Within DFT-HSE06, Ba2Ni3PdP8 (P-4m2) is found to have a highest zone-centre vibration of the computed cell of 474.2 cm⁻¹.
Within SOGGA, CaMgW2O8 (I-4) is found to have a highest zone-centre vibration of the computed cell of 899.0 cm⁻¹.
KNaO₄PTl (#82) was studied in DFT-PBEsol, where its highest zone-centre vibration of the computed cell equals 962.2 cm⁻¹.
Ga₂In₂S₃Te (#42) was studied in MACE-MPA-0 (machine-learned potential), where its highest zone-centre vibration of the computed cell equals 336.0 cm⁻¹.
Fe₃MgO₄ (#221) was studied in SevenNet-l3i5 (machine-learned potential), where its highest zone-centre vibration of the computed cell equals 398.9 cm⁻¹ and its energy of mixing from FeO and MgO in the Fm-3m structure equals 66.67 meV/atom.
LaB8 (P6/mmm) was studied in MACE-MPA-0 (machine-learned potential), where its highest zone-centre vibration of the computed cell equals 773.2 cm⁻¹.
AsCu₆SbSe₈ (#38) was studied in PET-OMat-S (machine-learned potential), where its highest zone-centre vibration of the computed cell equals 209.9 cm⁻¹ and its energy of mixing from Cu3AsSe4 and Cu3SbSe4 in the Pmm2 structure equals 1.403 meV/atom.
Within MACE-MPA-0 (machine-learned potential), IrO₈RuSr₄ (#65) is found to have a highest zone-centre vibration of the computed cell of 708.6 cm⁻¹.
Within PET-OMat-S (machine-learned potential), CdPbSn₃Te₅ (#8) is found to have a highest zone-centre vibration of the computed cell of 104.8 cm⁻¹.
GeNb₂Si₃Ta₄Zr₂ (#107) was studied in MACE-MPA-0 (machine-learned potential), where its highest zone-centre vibration of the computed cell equals 374.9 cm⁻¹ and its energy of mixing from ZrNbTa2Ge2 and ZrNbTa2Si2 in the P4mm structure equals -9.745 meV/atom.
Within SevenNet-l3i5 (machine-learned potential), BiGe₂O₇Sb (#5) is found to have a highest zone-centre vibration of the computed cell of 843.2 cm⁻¹.
BaNb₂O₈Pb₂ (#160) was studied in MACE-MPA-0 (machine-learned potential), where its highest zone-centre vibration of the computed cell equals 853.7 cm⁻¹.